First-principles data

## RbMnF4·H2O in C2/c
r²SCAN+U results
elastic stiffness constant C46: 0.2 GPa

## YBiSe in No. 129
HSE results
calculated band-gap energy: 0.00 eV